Calculated properties

* the aqueous cleavage of the Si-O bond of Si(CH3)(OCH3)(CH2OC(O)(C(CH3)(=CH2)))-OCH3 by OH⁻, 3 further explicit waters, etchant at 1 mol/L, associative path: r2SCAN-D4/SMD//B3LYP-D4 (remark: this method missed its lab check; the change with temperature is unreliable) decadic logarithm of the Eyring–Polanyi rate per bond in s⁻¹ at 80 °C with etchant at 1 mol dm⁻³ 3.2
* cleavage of the Si–Cl bond in Si(SiH₃)₃–Cl (a cluster model of halogen-etched silicon) by NH₃ in aqueous solution, with 3 extra explicit water molecules and 1 M etchant, via an associative route: r2SCAN-D4/SMD//B3LYP-D4 (remark: this method missed its lab check; the change with temperature is unreliable; rough, as its top isn't a saddle) decadic logarithm of the Eyring–Polanyi rate per bond in s⁻¹ at 80 °C with etchant at 1 mol dm⁻³ 3.8
* aqueous cleavage of the Si-O bond of SiF-O at a corner of the cage Si4O6, whose other corners bear H (a cluster model of SiO2) by HF with H3O⁺, 3 additional explicit water molecules, 1 M preassociated etchant, associative pathway: ωB97M-V/C-PCM//B3LYP-D4 (remark: this method missed its lab check; the change with temperature is unreliable) log10 of the reaction rate per bond in 1/s from the Eyring equation at 80 °C with the preassociated etchant complex at 1 M 2.4
* Ti–N bond-breaking step in wet etching of surface-oxidized titanium nitride by aqueous HF with H₃O⁺ (TiF₃-NH₂ cluster), microsolvated by 3 additional H2O, c(preassociated etchant) = 1 mol/L, entering ligand first adds to the metal center: ωB97M-V/C-PCM//B3LYP-D4 (remark: this method missed its lab check; the change with temperature is unreliable; the metal has fewer neighbors than in many solids, so may react far more easily than its film; the metal may hold too few waters; ωB97M-V's barriers on metals are below measured ones) log10 of the reaction rate per bond in 1/s from the Eyring equation at 80 °C with the preassociated etchant complex at 1 M 2.0
* the aqueous cleavage of the Si-Si bond of Si(SiH3)(OH)2-SiH3 (a cluster model of silicon) by HF2⁻ with NH4⁺, 3 further explicit waters, etchant at 1 mol/L, its parts already together, associative path: ωB97M-V/C-PCM//B3LYP-D4 (remark: this method missed its lab check; the change with temperature is unreliable) log10 of the reaction rate per bond in 1/s from the Eyring equation at 80 °C with the preassociated etchant complex at 1 M 3.5
* SiH(GeH₃)(OH)-GeH₃ + H₂O₂ reaction in water (Si–Ge bond oxidation, cluster model of SiGe), 3 more waters included explicitly, 1 mol dm⁻³ etchant, oxidation proceeds stepwise: ωB97M-V/C-PCM//B3LYP-D4 (remark: this method missed its lab check; the change with temperature is unreliable; ωB97M-V's barriers for Ge and SiGe are far above those from measured etch rates) decadic logarithm of the Eyring–Polanyi rate per bond in s⁻¹ at 80 °C with etchant at 1 mol dm⁻³ -1.7
* neutral Si–O bond hydrolysis in Si(OH)₃–OSiH₃ (SiO₂ cluster model) in water, associative reaction in pure water with 3 more waters included explicitly: LC-ωPBE-D3(BJ)/SMD//B3LYP-D4 (remark: this method missed its lab check; the change with temperature is unreliable) lg(k/s⁻¹) per bond from Eyring theory in pure H2O at 80 °C -1.3, lg(k/s⁻¹) per bond from Eyring theory in pure H2O at 160 °C -0.5
* aqueous-phase reaction of HF with Si(SiH₃)₂(OH)-SiH₃ (Si cluster model) that breaks the Si-Si bond, with 6 extra explicit water molecules and 1 M etchant, via an associative route: r2SCAN-D4/SMD//B3LYP-D4 (remark: this method missed its lab check; the change with temperature is unreliable) decadic logarithm of the Eyring–Polanyi rate per bond in s⁻¹ at 80 °C with etchant at 1 mol dm⁻³ -2.6
* Si-O bond breaking by F⁻ in the water-solvated Si(OSiH₃)(CH₃)₂-OSiH₃ cluster model of a low-dielectric-constant organosilicate, 1 M etchant, +3 explicit H2O, direct reaction, no adduct formed: r2SCAN-D4/SMD//B3LYP-D4 (remark: this method missed its lab check; the change with temperature is unreliable; a lower path may exist) decadic logarithm of the Eyring–Polanyi rate per bond in s⁻¹ at 80 °C with etchant at 1 mol dm⁻³ -5.8
* reaction in which aqueous F⁻ cleaves the Ge-H bond of Ge(OH)₃-H, with 3 extra explicit water molecules and 1 M etchant, via an associative route: PBE0-D3(BJ)/SMD//B3LYP-D4 (remark: this method missed its lab check; the change with temperature is unreliable; ωB97M-V's barriers for Ge and SiGe are far above those from measured etch rates) decadic logarithm of the Eyring–Polanyi rate per bond in s⁻¹ at 80 °C with etchant at 1 mol dm⁻³ -8.9
* Si-Si bond scission (Si cluster model: SiH(SiH₃)₂-SiH₃, etchant: HF + CH3COOH, solvent: water), 3 additional explicit water molecules, 1 M preassociated etchant, associative pathway: PBE0-D3(BJ)/SMD//B3LYP-D4 (remark: this method missed its lab check; the change with temperature is unreliable) log10 of the reaction rate per bond in 1/s from the Eyring equation at 80 °C with the preassociated etchant complex at 1 M -7.9
* germanium–chlorine bond cleavage in Ge(OH)₃-Cl by HF under aqueous conditions, with 3 extra explicit water molecules and 1 M etchant, via an associative route: LC-ωPBE-D3(BJ)/SMD//B3LYP-D4 (remark: this method missed its lab check; the change with temperature is unreliable) decadic logarithm of the Eyring–Polanyi rate per bond in s⁻¹ at 80 °C with etchant at 1 mol dm⁻³ 5.8